trigonal K3FeAs2O6 (P-3m1) / r2SCAN+U / average QTAIM atomic volume of K 18.0 Å³ / average QTAIM atomic volume of Fe 7.8 Å³ / average QTAIM atomic volume of As 20.1 Å³ / average QTAIM atomic volume of O 14.2 Å³
Ti2Mn4Zn3C3 (C2/c) / r2SCAN / average QTAIM atomic volume of Ti 10.1 Å³ / average QTAIM atomic volume of Mn 10.6 Å³ / average QTAIM atomic volume of Zn 16.6 Å³ / average QTAIM atomic volume of C 10.7 Å³